Calculated properties

amorphous InGaZnO₄ with a low mass density of 4.75 g cm⁻³, O atom (neighbours Zn at 1.98 Å (which has 4 O), In at 2.10 Å (4 O), Zn at 2.11 Å (4 O), In at 2.17 Å (5 O); 2.49 Å from the defect) at an O vacancy (charge +2; the missing O was bonded to 1 In, 1 Ga and 1 Zn; nearest metals Ga at 2.1 Å, In at 2.5 Å, Zn at 2.5 Å, In at 3.3 Å and Ga at 3.4 Å) by r²SCAN ΔSCF (remark: not checked against measurements; a learned potential made the glass; without the cell's charged background, about 0.2 eV higher per unit of positive charge) => O 1s chemical shift in binding energy, referenced to the average of all O sites in the defect-free film 0.52 eV